DFT results

r2SCAN meta-GGA predicts that the (102) surface of Ti4Os5Ge (P21/m) has a workfunction of 4.13 eV.
HSE06 hybrid DFT gives Mg₂₃OsMo₈O₄₈ (R3) a calculated bandgap energy of 1.56 eV.
r2SCAN meta-GGA gives a (301)-oriented surface of NbNi₈ (I4/mmm) a workfunction of 4.89 eV.
HSE06 hybrid DFT gives Al₂Te₂Se (Pm) a calculated bandgap energy of 1.31 eV.
r2SCAN meta-GGA predicts that Sr2Ni2GeP (Cmc21) has a G-modulus of 33 GPa and a Young's modulus E of 87 GPa.
r2SCAN+U gives NiSc₂TiO₆ (R3) (remark: the magnetic order is undecided) a largest atomic magnetic moment of 1.70 μ_B, a net magnetization of 0.21 T and an energy gain of the FM state over the most stable alternative spin configuration of 0.0 meV per magnetic atom.
r2SCAN meta-GGA predicts that NiAs-type nickel bismuthide (remark: with spin-orbit coupling) has an E_hull (compound itself excluded from the hull) of 85 meV per atom.
r2SCAN meta-GGA gives a (101̄2)-oriented surface of TmHfN₂ (P6₃/mmc) a workfunction of 3.54 eV.
r2SCAN+rVV10 gives gallium(III) telluride (C222₁) an E_form of -0.37 eV atom⁻¹. Measurements on Ga2Te3 (α, F-43m) find a formation enthalpy of -239 kJ/mol.
r2SCAN meta-GGA gives Mg₂HgF₆ (P4₂/mnm) an average volume per atom of 12.7 Å3/atom.
r2SCAN meta-GGA gives NaLa2SbO6 (P21/c) a net spin moment of 0.00 Bohr magnetons per atom.
r2SCAN meta-GGA gives ZrTaRu₂ (P4/mmm) (remark: the magnetic order is undecided) a largest atomic magnetic moment of 0.23 μ_B, a net magnetization of 0.06 T, a magnitude of the spin polarization at the Fermi level of 49 % and an energy gain of the FM state over the most stable alternative spin configuration of 1.8 meV per magnetic atom.
r2SCAN meta-GGA predicts that CsVN2 (Fd-3m) has a compression modulus of 116 GPa.
r2SCAN meta-GGA gives Mg₅Zn₃Ta₄O₁₈ (P3) a compression modulus of 166 GPa.
the study of doping limits (r2SCAN, against HSE06's band edges) gives LuAg₃Sc₂S₆ (P31m) an n-type doping limit below the conduction band minimum of 1.26 eV.
r2SCAN meta-GGA gives H in an interstitial position (Hᵢ) in PtCuBe₂ (P4/mmm) (remark: in a cell of 16 atoms) a binding energy of a single interstitial H atom of -0.68 eV and a volume change on inserting one H atom of 2.7 Å^3.
r2SCAN meta-GGA gives a (010)-oriented surface of TaVBC (Cmcm) a molecular H₂O adsorption energy (DFT, r2SCAN) of -0.74 eV.
r2SCAN meta-GGA gives a (110)-oriented surface of BiGaO₃ (Cmc2₁) a specific surface energy of 0.55 J/m^2.
r2SCAN+rVV10 gives a (100)-oriented surface of MgV₂O₄(OH)₄ (C2) an ionization potential of 7.09 eV.
r2SCAN+rVV10 gives Ag₄PbMg₂SnS₈ (P4̄) a net spin moment of 0.00 Bohr magnetons per atom.
r2SCAN meta-GGA predicts that ScZr₅O₆ (P6̄) has a net spin moment of 0.00 Bohr magnetons per atom.
r2SCAN+U predicts that Cu₂NiMn₃O₈ (Cm) has a G-modulus of 54 GPa and a Young's modulus E of 146 GPa.
r2SCAN meta-GGA predicts that ErZnSi (P6₃/mmc) has a G-modulus of 71 GPa and a Young's modulus E of 171 GPa.
r2SCAN meta-GGA gives Rb6K12Tm5AgV12O48 (C2/m) an E_form of -2.70 eV atom⁻¹.
r2SCAN meta-GGA predicts that Cu3Sc2AlO6 (P-3m1) has a calculated bandgap energy of 2.28 eV.
r2SCAN meta-GGA predicts that the (013) surface of Ni3Al2Si3 (Pmmn) (no spin) has a workfunction of 4.73 eV.
r2SCAN+rVV10 predicts that Sr₄SiP₄ (P4̄3n) has a net spin moment of 0.00 Bohr magnetons per atom.
r2SCAN+rVV10 gives a (121)-oriented surface of ZnGaAlGeP₄ (I4̄) a specific surface energy of 1.14 J/m^2.
HSE06+D3 gives CuMg2AlTe4 (I-4) a net spin moment of 0.00 Bohr magnetons per atom.
r2SCAN meta-GGA gives Sc₂ZrGe₃ (Cmcm) an E_form of -0.89 eV atom⁻¹.
r2SCAN meta-GGA predicts that Cu₆InGe (P4/mmm) has a G-modulus of 47 GPa and a Young's modulus E of 126 GPa.
HSE06 hybrid DFT predicts that PbIn₁₅O₂₄ (P1) has an E_form of -1.57 eV atom⁻¹.